Ca2Sc2CAs2 (P-6m2) was studied in PBEsol, where its volume equals 22.7 Å³ per atom.